* MgZnSe2 (R3m), -3% biaxial strain in the (0001) plane: PBEsol (remark: without LO-TO splitting) top zone-centre optical mode 310 cm⁻¹
* Li$_4$TiS$_4$ (I$\bar{4}$2m, no. 121): PBEsol V/N 20.2 Å³ per atom
* BaTaO$_3$ (Pm$\bar{3}$m, no. 221), in the BaScO$_3$ lattice: HSE03+SOC N(E) within ~0.2 eV of E$_F$ 0.223 states/eV per atom
* Li2Ga (Cmcm), +2% uniaxial strain along [010]: r²SCAN computed energy gap 0.00 eV